Crystal, Case, Theory, Remark, Axial ⁹¹Zr hyperfine coupling b (A∥ = a + 2b) [MHz]
m-ZrO2, "N-F pair (N_{O}–F_{i}), charge -1, spin 1/2, on the O site with 3 Zr at a mean 2.09 Å, about C1 symmetry, nucleus: Zr with 6 O at 2.07 to 2.35 Å, 1 N at 2.13 Å and 1 F at 2.54 Å, 2.13 Å from the atom with the most spin", PBEsol on HSE06 geometries, this charge is never the stable one; the isotropic part lacks core polarization, -1.95